Simulation summary

Ga3AlP2As2(010) surface in Cm (9.8 Å thin film) was studied in DFT-PBEsol, where its nearest-neighbor distance averaged over all atoms equals 2.366 angstrom, its z_max − z_min of the slab's atomic positions equals 8.434 angstrom and its shortest interatomic distance equals 2.319 angstrom.
Sn2ZrTiO6 in P4mm was studied in DFT (LDA), where its electron effective mass equals 0.33 mₑ.